DFT (LDA) run on trigonal NbWSSe3 (P3m1), -0.8% biaxial strain in the (0001) plane finished: density of states within about 0.2 eV of the Fermi level = 0.504 states/eV per atom
rSCAN run on tetragonal Ba-Mg-Tl compound BaMgTl3 (I-4m2) (remark: doubtful: it includes the strain energy of another functional's geometry) finished: formation energy = -0.32 eV per atom